DFT results

Compound  Space group  Case  Theory  Remark  Isotropic ¹⁷⁷Hf hyperfine coupling a [MHz]  Axial ¹⁷⁷Hf hyperfine coupling b (A∥ = a + 2b) [MHz]
monoclinic HfO2  P21/c  Cu on Hf's site, charge 0, spin 1/2, about C1 symmetry, nucleus: Hf with 7 O at 2.06 to 2.16 Å, 2.06 Å from the atom with the most spin  HSE06  hardly checked against measurements for such a metal; a lower, rearranged state exists; the isotropic part lacks core polarization  -23.9  0.66